DFT results

Task: estimate the r2SCAN+rVV10 result for a B atom (bonded to 3 Cl, and to O of the surface) of intact adsorbed BCl3 on pristine MgO(100) (coverage 0.71 per nm²) (remark: a bond of the surface opens).
Answer: minimum B–Cl bond length 1.89 angstrom, longest B–Cl bond 1.92 angstrom, B–O bond length to the surface 1.42 angstrom and vertical distance above the highest heavy atom of the adsorbate-free surface 1.9 angstrom

Q: What does r2SCAN+rVV10 give for a B atom (bonded to 3 Cl, and to N of the surface) of intact adsorbed BCl3 on NH2/NH-terminated a-Si3N4 (4.3 NH2 nm⁻², 4.3 NH nm⁻²) (coverage 0.86 per nm²) (remark: one small patch, and a learned potential made the glass; the surface is metastable, as it has a lower form)?
A: The minimum B–Cl bond length is 1.84 angstrom, the longest B–Cl bond is 1.88 angstrom, the B–N bond length to the surface is 1.55 angstrom and the vertical distance above the highest heavy atom of the adsorbate-free surface is 0.5 angstrom.

Task: estimate the r2SCAN+rVV10 result for a B atom (in BCl2; bonded to 2 Cl, and to 2 Ru of the surface) of reacted BCl3 (split into BCl2 (on Ru) and Cl (on Al and Ru)) on pristine RuAl(110) (coverage 1.00 per nm²) (remark: other products may be lower).
Answer: minimum B–Cl bond length 1.86 angstrom, longest B–Cl bond 1.87 angstrom, B–Ru bond length to the surface 2.09 angstrom and vertical distance above the highest heavy atom of the adsorbate-free surface 1.6 angstrom

Q: What does r2SCAN+rVV10 give for a B atom (bonded to 3 Cl, and to O of the surface) of intact adsorbed BCl3 on SiO2 (amorphous, dried, strained and exposed Si, free OH: 1.4/nm²) (coverage 0.69 per nm²) (remark: one small patch, and a learned potential made the glass; the surface is metastable, as it has a lower form; at best metastable, as a reacted form is lower)?
A: The minimum B–Cl bond length is 1.81 angstrom, the longest B–Cl bond is 1.83 angstrom, the B–O bond length to the surface is 1.63 angstrom and the vertical distance above the highest heavy atom of the adsorbate-free surface is 0.1 angstrom.

Q: What does r2SCAN+rVV10 give for a B atom (bonded to 3 Cl, and to N of the surface) of intact adsorbed BCl3 on Si(100)-(2×1):H,NH2 with one of each on every dimer and all NH2 along the same edge of the row (coverage 0.85 per nm²)?
A: The minimum B–Cl bond length is 1.84 angstrom, the longest B–Cl bond is 1.86 angstrom, the B–N bond length to the surface is 1.58 angstrom and the vertical distance above the highest heavy atom of the adsorbate-free surface is 0.7 angstrom.